DFT results

At the r²SCAN+rVV10 level, CaNi₂AlO₆ [C2] shows a calculated lowest direct bandgap of 0.62 eV. At the r²SCAN+U level, Ni₂FeSbO₆ [R3] shows an average volume per atom of 11 A^3/atom.